Simulation summary

crystal; space group; case; method; remark; result
Ti₂MoWAg₆Al₆; Fmmm, No. 69; -; r²SCAN; doubtful: it includes the strain energy of another functional's geometry; mixing enthalpy with respect to Pmmm TiMoAg₃Al₃ and Pmmm TiWAg₃Al₃ -0.304 meV per atom
CoP₂O₇; C2, No. 5; substitutional S on the O site (site 1 of 4), 1 of 21 replaced; r²SCAN; doubtful; total magnetization of the cell 13 μ_B
Sc₂Cu₂Sn; Cmmm, No. 65; (110) face, d_slab = 3.9 Å; HISS; doubtful: it includes the strain energy of another functional's geometry; surface energy 1.47 J/m^2
TaMoCN; P-3m1; -; WC; -; electronic density of states near the Fermi level (within about 0.4 eV) 0.300 states/eV per atom
FeCoNi₂; P3̄m1, No. 164; (112̄0) face, d_slab = 3.7 Å; GGA-PBEsol; -; work function φ 4.53 eV
Sb2AsS2; C2/m; Al substituting for Sb (3-fold site), 1 in 12; rVV10; doubtful: the average over energy may be far from the value at the Fermi level itself, and can even change the other way; electronic density of states near the Fermi level (within about 0.4 eV) 0.074 states/eV per atom
Al₄PAs₂Sb; Amm2, No. 38; neutral P on the Al site (next to 2 As and 2 P), 32-atom host supercell; r²SCAN; -; "average outward movement of the atoms coordinating the defect site 0.080 Å; maximum atomic displacement in the host lattice 0.096 Å"
Cu5In; P-62m; -; MACE-MPA-0 (machine-learned potential); -; formation enthalpy 0.01 eV atom⁻¹
LiTaCoAl; F-43m; neutral Li-on-Ta antisite, 32-atom cell; r²SCAN; -; "total magnetization of the cell 4 μ_B; largest atomic spin magnetic moment 0.468 μ_B"
LaZrSbO₆; P312, No. 149; (112̄0) face, d_slab = 8.1 Å; r2SCAN+D3(BJ)-ATM; -; E_vac − E_VBM 6.90 eV
YSc₂Pd₄In; R3̄m, No. 166; substitutional Gd on the Y site, 1 of 4 replaced; GGA-PBEsol; -; energy of substitution 0.17 eV
Ti₄GaSn; P6̄m2, No. 187; (112̄0) face, d_slab = 4.6 Å; r²SCAN; -; electronic density of states near the Fermi level (within about 0.2 eV) 1.386 states/eV per atom
ZrMo₂VS₈; Imm2, No. 44; substitutional Sc on the Mo site, 1 of 4 replaced; rVV10; -; "electronic density of states near the Fermi level (within about 0.4 eV) 0.507 states/eV per atom; spin polarization P close to the Fermi level 27.57 %; total magnetization of the cell 1.285 μ_B; largest atomic spin magnetic moment 0.900 μ_B"
LiBeAs; P63mc; (11-20) surface, 7.7 Å film; EV93; -; calculated minimum direct band gap 1.213 eV
Hf₄NbC₅; R3̄m, No. 166; substitutional B on the C site (site 3 of 3), 1 of 20 replaced; r²SCAN; -; electronic density of states near the Fermi level (within about 0.4 eV) 0.189 states/eV per atom
SrCo₂N₂; I4/mcm, No. 140; (100) face, d_slab = 12.0 Å; GGA-PBEsol; -; surface energy 2.22 J/m^2
HfSnS₃Te; Cm, No. 8; neutral Hf vacancy (5-fold site), 24-atom host supercell; rVV10; -; electronic density of states near the Fermi level (within about 0.4 eV) 0.156 states/eV per atom
Ta₅WRu₄; P4/mmm, No. 123; -; mBEEF; doubtful: it includes the strain energy of another functional's geometry; formation enthalpy -0.31 eV atom⁻¹
SnNi₂Se₃; P3̄m1, No. 164; (0001) face, d_slab = 15.2 Å; WC; -; work function φ 4.60 eV
TaRuRhGa; I4̄m2, No. 119; substitutional Ge on the Ga site, 1 of 8 replaced; HSE; -; electronic density of states near the Fermi level (within about 0.4 eV) 0.229 states/eV per atom
Nb₄Rh; R3̄m, No. 166; -; PET-OMat-S (machine-learned potential); -; "C44 67.49 GPa; Hill-averaged Poisson ratio 0.352; polycrystalline longitudinal sound velocity 5.453 km/s; isotropic aggregate V_S 2.604 km/s; Debye temperature from elastic constants 336.4 K"
Ni₇Al; Fm3̄m, No. 225; substitutional Cd on the Al site, 1 of 4 replaced; GGA-PBEsol; -; "electronic density of states near the Fermi level (within about 0.4 eV) 1.299 states/eV per atom; spin polarization P close to the Fermi level -39.15 %; total magnetization of the cell 10.99 μ_B; largest atomic spin magnetic moment 0.468 μ_B"
Cd3Hg2Se5; Cm; In substituting for Cd (site 2 of 2), 1 in 9; r2SCAN+SOC; doubtful: it includes the strain energy of another functional's geometry; energy of substitution 0.50 eV
Ta₄CoAl; P4/mcc, No. 124; neutral O interstitial defect, 24 atoms per supercell, pure elements as reference; optPBE-vdW; doubtful: it includes the strain energy of another functional's geometry; formation enthalpy -2.58 eV